Computed values

Compound	Symmetry	System	Method	Remark	Work function Φ [eV]
Sc5Bi4Se (110) surface	I4/mmm, no. 139	thickness t = 11.7 Å	PBEsol	-	4.04
TiPd2Sn (100) surface	I4/mmm, no. 139	thickness t = 6.4 Å	rev-vdW-DF2	-	4.39
Hf2CoNi6	-	slab cut parallel to the (001) plane, thickness: approx. 12 Å, indexing: ordered cell	HSE06	doubtful	4.46
AuAg4 (110) surface	I4/m, no. 87	thickness t = 9.1 Å	rMGGAC	-	4.00
Ba2Zn	I4/mmm	(110) surface, 8.6 Å film	HSE06	-	2.53
Sn5SSe4 (100) surface	I4/mmm, no. 139	thickness t = 6.3 Å	HSE06	-	4.18
YIr2P2 (100) surface	P4/nmm, no. 129	thickness t = 6.1 Å	HSE06	-	4.20
LaCu2P2	I4/mmm	(101) surface, 11.0 Å film	EV93	-	4.35
Pd2Te	-	slab cut parallel to the (001) plane, approximately 12 Å thick, with Ag on the outermost Pd sites	HSE06	-	3.66
Au4Cu (100) surface	I4/m, no. 87	thickness t = 9.6 Å	vdW-DF-cx	-	5.00
Pb6S2SeTe3 (010) surface	C2/m, no. 12	thickness t = 6.6 Å	r²SCAN+rVV10	doubtful	4.38
Sc6FeSe2 (10-10) surface	P-62m, no. 189	thickness t = 19.0 Å	PBEsol	-	3.16
V5WRu4 (110) surface	P4/mmm, no. 123	thickness t = 6.3 Å	r²SCAN	-	4.76
Pt4Cu (10-11) surface	R-3m, no. 166	thickness t = 9.4 Å	BEEF-vdW	-	5.60
YAgAl	P-6m2	(11-20) surface, 9.1 Å film	HSE12s	doubtful: the cells may differ in a second way, such as a distortion that only some of them made, so their differences needn't come from the stated change	3.83
PdCuZnAl	F-43m	(110) surface, 4.2 Å film	PBEsol	doubtful: the k-mesh, or the interpolation on it, may be too coarse	4.69